DFT results

ordered Sr₂.₅Ca₀.₅AlO₄F in Fmm2, #42, Mg_Al, at the defect's most favorable μ limit | r2SCAN with HSE06 band edges (remark: further charges may be stable) | formation energy with Fermi level in mid gap: 0.20 eV
GeSiS₃ in P2₁/c, #14, V_Ge, at the defect's most favorable μ limit | r2SCAN+rVV10 with HSE06 band edges (remark: further charges may be stable) | formation energy with Fermi level in mid gap: 0.83 eV
Cd3Se2S in Cc, Se on Cd's site, site 4a at 0.0 0.24 0.51, in the growth that favours it most | r2SCAN+rVV10 with HSE06 band edges (remark: further charges may be stable) | formation energy with Fermi level in mid gap: 1.64 eV
Cu₂HgGeSe₂S₂ in C2, #5, V_Hg, at the defect's most favorable μ limit | r2SCAN with HSE06 band edges | formation energy with Fermi level in mid gap: 1.26 eV